First-principles data

PBEsol run on Pd7Al (Fm-3m), on the lattice of Ag7Al finished: room-temperature resistivity = 35 μΩ·cm
r²SCAN run on AuAg₂In (Pmmm) finished: room-temperature resistivity = 7 μΩ·cm
PBEsol run on SrAgZnGa₂ (I4̄m2) finished: room-temperature resistivity = 20 μΩ·cm
PBEsol run on W₂Nb (Cmmm) finished: room-temperature resistivity = 4 μΩ·cm
r²SCAN run on CaZn₂Al₂ (P4/mmm) finished: room-temperature resistivity = 9 μΩ·cm
PBEsol run on TaPdGe₂ (P4/nmm), on the lattice of TaCuGe2 finished: room-temperature resistivity = 43 μΩ·cm
r²SCAN run on NbCo₂B₄ (Immm) finished: room-temperature resistivity = 8 μΩ·cm
PBEsol run on YCuInAl₄ (P4/mmm) finished: room-temperature resistivity = 18 μΩ·cm
r²SCAN run on Hf₂Zr₂CN₃ (Pmm2), on the lattice of Hf2Ti2CN3 finished: room-temperature resistivity = 10 μΩ·cm
r²SCAN run on Sc₄CS₂ (Cmmm), on the lattice of Y4CS2 finished: room-temperature resistivity = 111 μΩ·cm
r²SCAN run on NbPd₆Zn (P4/mmm) finished: room-temperature resistivity = 18 μΩ·cm
PBEsol run on TiMo₃ (P4/mmm) finished: room-temperature resistivity = 7 μΩ·cm